First-principles data

Ge4SeS3 (P-1), As on Se's site, an ordered alloy
functional: hybrid DFT (HSE06)
remark: not checked against measurements
zero phonon line (electron capture at charge 0): 1.33 eV
relaxation energy (electron capture at charge 0): 0.26 eV
mean phonon energy (electron capture at charge 0): 20 meV
lower bound on the Huang Rhys factor (electron capture at charge 0): 12.9
classical barrier to nonradiative capture (electron capture at charge 0): 1.10 eV
emission peak if radiative (electron capture at charge 0): 1.07 eV

B-Ta2O5 (C2/c), Fe on Ta's site
functional: r²SCAN with HSE06 band edges
remark: a charge may not be stable; this method missed its lab check on levels
zero phonon line (electron capture at charge -1): 3.12 eV
relaxation energy (electron capture at charge -1): 1.26 eV
mean phonon energy (electron capture at charge -1): 83 meV
lower bound on the Huang Rhys factor (electron capture at charge -1): 15.2
classical barrier to nonradiative capture (electron capture at charge -1): 0.69 eV
emission width at 300 K (electron capture at charge -1): 0.79 eV

ferroelectric LiTaO3 (R3c), Ca on Ta's site
functional: r²SCAN with HSE06 band edges
zero phonon line (electron capture at charge +1): 3.72 eV

rhombohedral BaTiO3 (R3m), Rh on Ti's site
functional: r²SCAN with HSE06 band edges
remark: a charge may not be stable
zero phonon line (electron capture at charge 0): 2.38 eV
relaxation energy (electron capture at charge 0): 0.74 eV
mean phonon energy (electron capture at charge 0): 71 meV
lower bound on the Huang Rhys factor (electron capture at charge 0): 10.5
classical barrier to nonradiative capture (electron capture at charge 0): 0.90 eV
emission width at 300 K (electron capture at charge 0): 0.58 eV

S3SeZn4 (P-43m, no. 215), palladium interstitial (Pd_i), atomically ordered alloy
functional: hybrid DFT (HSE06)
remark: a lower state may be missing; this method missed its lab check on levels
zero phonon line (electron capture at charge +1): 2.07 eV
relaxation energy (electron capture at charge +1): 0.73 eV
emission peak if radiative (electron capture at charge +1): 1.34 eV
emission width at 300 K (electron capture at charge +1): 0.47 eV

CdTe, tungsten substitutional on cadmium (WCd)
functional: hybrid DFT (HSE06)
zero phonon line (electron capture at charge +2): 0.86 eV
relaxation energy (electron capture at charge +2): 0.29 eV
mean phonon energy (electron capture at charge +2): 15 meV
lower bound on the Huang Rhys factor (electron capture at charge +2): 20.0
classical barrier to nonradiative capture (electron capture at charge +2): 0.27 eV
emission peak if radiative (electron capture at charge +2): 0.56 eV

Ga3AlP4 (P-43m), interstitial Zn, an ordered alloy
functional: r²SCAN with HSE06 band edges
remark: a lower state may be missing; the guest may have taken a host atom's site
zero phonon line (hole capture at charge 0): 1.24 eV
relaxation energy (hole capture at charge 0): 0.66 eV
emission width at 300 K (hole capture at charge 0): 0.44 eV

Al8As7Sb (F-43m, no. 216), rhenium substitutional on aluminum (ReAl), site 16e of an ordered alloy, neighbours 3×As and 1×Sb, ⟨d⟩ = 2.49 Å
functional: DD-RSH-CAM
zero phonon line (electron capture at charge +1): 1.09 eV
relaxation energy (electron capture at charge +1): 0.09 eV
emission peak if radiative (electron capture at charge +1): 1.00 eV
emission width at 300 K (electron capture at charge +1): 0.16 eV

t-O2Zr, iron substitutional on zirconium (FeZr)
functional: r²SCAN with HSE06 band edges
remark: this method missed its lab check on levels
zero phonon line (hole capture at charge -2): 3.83 eV
relaxation energy (hole capture at charge -2): 0.91 eV
mean phonon energy (hole capture at charge -2): 62 meV
lower bound on the Huang Rhys factor (hole capture at charge -2): 14.5
classical barrier to nonradiative capture (hole capture at charge -2): 2.35 eV
emission width at 300 K (hole capture at charge -2): 0.61 eV

luzonite AlAs4Ga3, carbon substitutional on aluminum (CAl), atomically ordered alloy
functional: DD-RSH-CAM
remark: a charge may not be stable; this method missed its lab check on levels
zero phonon line (hole capture at charge 0): 1.26 eV
relaxation energy (hole capture at charge 0): 0.17 eV
mean phonon energy (hole capture at charge 0): 27 meV
lower bound on the Huang Rhys factor (hole capture at charge 0): 6.2
classical barrier to nonradiative capture (hole capture at charge 0): 1.78 eV
emission peak if radiative (hole capture at charge 0): 1.10 eV

Bi3SbTe6 (R-3m, no. 166), boron substitutional on tellurium (BTe), alloy with ordered site occupancy, 3a crystallographic site with 6 adjacent bismuth atoms, 3.26 Å away on average
functional: r²SCAN+rVV10 with HSE06 band edges
remark: an unsure finite-size correction; this method missed its lab check on levels
zero phonon line (electron capture at charge +5): 0.36 eV

GaAl7N8 (Cm), Nb on Ga's site, an ordered alloy
functional: r²SCAN with HSE06 band edges
zero phonon line (hole capture at charge +1): 2.87 eV
relaxation energy (hole capture at charge +1): 0.83 eV
mean phonon energy (hole capture at charge +1): 86 meV
lower bound on the Huang Rhys factor (hole capture at charge +1): 9.7
classical barrier to nonradiative capture (hole capture at charge +1): 1.24 eV
emission width at 300 K (hole capture at charge +1): 0.65 eV

AlSb, silver interstitial (Ag_i)
functional: DD-RSH-CAM
remark: a lower state may be missing; a charge may not be stable; this method missed its lab check on levels
zero phonon line (hole capture at charge 0): 1.40 eV
relaxation energy (hole capture at charge 0): 0.09 eV
emission peak if radiative (hole capture at charge 0): 1.32 eV
emission width at 300 K (hole capture at charge 0): 0.16 eV

Al7BN8 (Cm, no. 8), strontium substitutional on boron (SrB), atomically ordered alloy
functional: r²SCAN with HSE06 band edges + a polaron self-interaction correction
remark: this method missed its lab check on levels
zero phonon line (electron capture at charge 0): 4.00 eV
relaxation energy (electron capture at charge 0): 0.73 eV
mean phonon energy (electron capture at charge 0): 81 meV
lower bound on the Huang Rhys factor (electron capture at charge 0): 9.0
classical barrier to nonradiative capture (electron capture at charge 0): 3.67 eV
emission width at 300 K (electron capture at charge 0): 0.60 eV

AlAs8Ga7 (F-43m, no. 216), rhenium substitutional on gallium (ReGa), alloy with ordered site occupancy, 4a crystallographic site with 4 adjacent arsenic atoms, 2.46 Å away on average
functional: hybrid DFT (HSE06)
zero phonon line (electron capture at charge +1): 1.17 eV
relaxation energy (electron capture at charge +1): 0.07 eV
emission peak if radiative (electron capture at charge +1): 1.10 eV
emission width at 300 K (electron capture at charge +1): 0.14 eV

hexagonal MoTe2, manganese interstitial (Mn_i)
functional: hybrid DFT (HSE06)
remark: a lower state may be missing; this method missed its lab check on levels
zero phonon line (electron capture at charge +1): 0.77 eV
relaxation energy (electron capture at charge +1): 0.38 eV
emission peak if radiative (electron capture at charge +1): 0.39 eV

ferroelectric LiNbO3 (R3c), Ag on Nb's site
functional: r²SCAN with HSE06 band edges
zero phonon line (hole capture at charge -3): 2.59 eV
relaxation energy (hole capture at charge -3): 0.75 eV
mean phonon energy (hole capture at charge -3): 75 meV
lower bound on the Huang Rhys factor (hole capture at charge -3): 9.9
classical barrier to nonradiative capture (hole capture at charge -3): 1.13 eV
emission width at 300 K (hole capture at charge -3): 0.59 eV

YAG (Al5O12Y3) (Ia-3d, no. 230), beryllium substitutional on aluminum (BeAl), Wyckoff position 24d, coordinated by 4 O at an average distance of 1.77 Å
functional: r²SCAN with HSE06 band edges + a polaron self-interaction correction
remark: this method missed its lab check on levels
zero phonon line (electron capture at charge 0): 4.60 eV
relaxation energy (electron capture at charge 0): 1.36 eV
mean phonon energy (electron capture at charge 0): 67 meV
lower bound on the Huang Rhys factor (electron capture at charge 0): 20.4
classical barrier to nonradiative capture (electron capture at charge 0): 1.93 eV
emission width at 300 K (electron capture at charge 0): 0.76 eV

cubic La2O3 (Ia-3, no. 206), tungsten interstitial (W_i)
functional: DD-RSH-CAM
remark: a lower state may be missing; a charge may not be stable; this method missed its lab check on levels
zero phonon line (hole capture at charge +4): 3.27 eV
relaxation energy (hole capture at charge +4): 1.31 eV
mean phonon energy (hole capture at charge +4): 65 meV
lower bound on the Huang Rhys factor (hole capture at charge +4): 20.1
classical barrier to nonradiative capture (hole capture at charge +4): 0.73 eV
emission peak if radiative (hole capture at charge +4): 1.96 eV

Al7N8Sc (Cm, no. 8), bismuth substitutional on scandium (BiSc), atomically ordered alloy
functional: r²SCAN with HSE06 band edges
zero phonon line (hole capture at charge 0): 2.93 eV
relaxation energy (hole capture at charge 0): 0.82 eV
mean phonon energy (hole capture at charge 0): 58 meV
lower bound on the Huang Rhys factor (hole capture at charge 0): 14.0
classical barrier to nonradiative capture (hole capture at charge 0): 1.38 eV
emission width at 300 K (hole capture at charge 0): 0.57 eV

MgAl2O4 spinel (Fd-3m), interstitial Zn
functional: r²SCAN with HSE06 band edges
remark: a lower state may be missing
zero phonon line (hole capture at charge 0): 6.08 eV
relaxation energy (hole capture at charge 0): 2.04 eV
mean phonon energy (hole capture at charge 0): 58 meV
classical barrier to nonradiative capture (hole capture at charge 0): 1.99 eV
emission width at 300 K (hole capture at charge 0): 0.90 eV

HfO4Zr (P21, no. 4), lithium interstitial (Li_i), atomically ordered alloy
functional: hybrid DFT (HSE06)
remark: the carriers may be the host's own; a lower state may be missing; this method missed its lab check on levels
zero phonon line (hole capture at charge 0): 5.11 eV
relaxation energy (hole capture at charge 0): 1.01 eV
mean phonon energy (hole capture at charge 0): 67 meV
lower bound on the Huang Rhys factor (hole capture at charge 0): 15.0
classical barrier to nonradiative capture (hole capture at charge 0): 4.16 eV
emission peak if radiative (hole capture at charge 0): 4.10 eV

rutile GeO2 (P42/mnm, no. 136), barium substitutional on germanium (BaGe)
functional: hybrid DFT (HSE06)
zero phonon line (hole capture at charge -2): 1.96 eV
relaxation energy (hole capture at charge -2): 0.92 eV
mean phonon energy (hole capture at charge -2): 57 meV
lower bound on the Huang Rhys factor (hole capture at charge -2): 16.0
classical barrier to nonradiative capture (hole capture at charge -2): 0.29 eV
emission peak if radiative (hole capture at charge -2): 1.04 eV

rhombohedral Bi2Te3 (R-3m), interstitial Ru
functional: r²SCAN+rVV10 with HSE06 band edges
remark: a lower state may be missing; a charge may not be stable; this method missed its lab check on levels
zero phonon line (hole capture at charge +1): 0.54 eV
relaxation energy (hole capture at charge +1): 0.08 eV
emission width at 300 K (hole capture at charge +1): 0.15 eV

MgO2Zn (Pmc21, no. 26), sodium substitutional on zinc (NaZn), atomically ordered alloy
functional: DD-RSH-CAM
remark: this method missed its lab check on levels
zero phonon line (electron capture at charge 0): 3.53 eV
relaxation energy (electron capture at charge 0): 1.28 eV
mean phonon energy (electron capture at charge 0): 53 meV
lower bound on the Huang Rhys factor (electron capture at charge 0): 24.3
classical barrier to nonradiative capture (electron capture at charge 0): 0.99 eV
emission peak if radiative (electron capture at charge 0): 2.25 eV

AlAs4In3 (P-43m, no. 215), rhenium substitutional on aluminum (ReAl), atomically ordered alloy
functional: DD-RSH-CAM
zero phonon line (electron capture at charge +1): 0.60 eV
relaxation energy (electron capture at charge +1): 0.08 eV
emission peak if radiative (electron capture at charge +1): 0.51 eV
emission width at 300 K (electron capture at charge +1): 0.16 eV

AlInP2 (P-4m2, no. 115), tungsten substitutional on aluminum (WAl)
functional: r²SCAN with HSE06 band edges
zero phonon line (hole capture at charge 0): 1.33 eV
relaxation energy (hole capture at charge 0): 0.09 eV
emission width at 300 K (hole capture at charge 0): 0.16 eV

MgZn3Se4 (P-43m), interstitial Ti, an ordered alloy
functional: DD-RSH-CAM
remark: a lower state may be missing; this method missed its lab check on levels
zero phonon line (hole capture at charge +1): 2.36 eV
relaxation energy (hole capture at charge +1): 0.30 eV
mean phonon energy (hole capture at charge +1): 28 meV
lower bound on the Huang Rhys factor (hole capture at charge +1): 11.0
classical barrier to nonradiative capture (hole capture at charge +1): 3.47 eV
emission peak if radiative (hole capture at charge +1): 2.06 eV

MgZnSe2 (P-4m2), Ir on Zn's site, an ordered alloy
functional: r²SCAN+rVV10 with HSE06 band edges
zero phonon line (electron capture at charge +1): 1.88 eV
relaxation energy (electron capture at charge +1): 0.42 eV
mean phonon energy (electron capture at charge +1): 25 meV
lower bound on the Huang Rhys factor (electron capture at charge +1): 16.6
classical barrier to nonradiative capture (electron capture at charge +1): 1.30 eV
emission width at 300 K (electron capture at charge +1): 0.36 eV

Al4AsSb3 (P-43m, no. 215), tin substitutional on antimony (SnSb), atomically ordered alloy
functional: DD-RSH-CAM
remark: not converged with the cell's size; this method missed its lab check on levels
zero phonon line (electron capture at charge 0): 1.05 eV
relaxation energy (electron capture at charge 0): 0.17 eV
mean phonon energy (electron capture at charge 0): 33 meV
lower bound on the Huang Rhys factor (electron capture at charge 0): 5.2
classical barrier to nonradiative capture (electron capture at charge 0): 1.17 eV
emission peak if radiative (electron capture at charge 0): 0.88 eV

CN4Si2 (Aea2, no. 41), gadolinium substitutional on carbon (GdC)
functional: r²SCAN with HSE06 band edges
remark: this method missed its lab check on levels
zero phonon line (electron capture at charge 0): 3.00 eV
relaxation energy (electron capture at charge 0): 1.37 eV
emission width at 300 K (electron capture at charge 0): 0.74 eV

zinc-blende ZnS (F-43m), interstitial Mn
functional: r²SCAN with HSE06 band edges
remark: a lower state may be missing
zero phonon line (hole capture at charge +1): 2.12 eV
relaxation energy (hole capture at charge +1): 0.95 eV
mean phonon energy (hole capture at charge +1): 25 meV
lower bound on the Huang Rhys factor (hole capture at charge +1): 38.7
classical barrier to nonradiative capture (hole capture at charge +1): 0.35 eV
emission width at 300 K (hole capture at charge +1): 0.54 eV